{"compound": "reaction WO2(OH)-OWO2OH + CH3COOH (aq, W-O cleavage, WO3 cluster model)", "system": "3 further explicit waters, etchant at 1 mol/L, a path on which the metal first binds the new group", "method": "LC-ωPBE-D3(BJ)/SMD//B3LYP-D4", "remark": "this method missed its lab check; rough, as its top isn't a saddle; the metal has fewer neighbors than in many solids, so may react far more easily than its film; the metal may hold too few waters; ωB97M-V's barriers on metals are below measured ones; forms with a further bridge, which can be much lower, were left out", "activation free energy at 25 °C (largest rise from the reactants or any earlier minimum) [kJ mol⁻¹]": 52.7, "log10 of the reaction rate per bond in 1/s from the Eyring equation at 25 °C with 1 M etchant": 3.6}
{"compound": "SiHBr* → SiBr* + H* on the Si-terminated C54-TiSi2(111) surface", "method": "r²SCAN+rVV10//rev-vdW-DF2", "remark": "not checked against measurements", "ΔE of reaction with adsorbates at infinite separation [eV]": 0.11}